First-principles data

According to RPBE ΔSCF on r2SCAN+rVV10 geometries, a surface Rh atom (bonded to H and 9 Rh; level with the adsorbate-free surface's top heavy atom; one of 2 alike) beside reacted BuSH (split into C4H9S (on Rh) and H (on Rh)) on clean (111) surface of rhodium (at a coverage of 1.01/nm²) (remark: its lab check passed, but had no case like this; other products may be lower) has a Rh 3d5/2 core-electron binding energy (CEBE) from E_F on a scale anchored to one measured line of 306.80 eV and a ΔE_B(Rh 3d5/2) relative to the substrate line of -0.42 eV.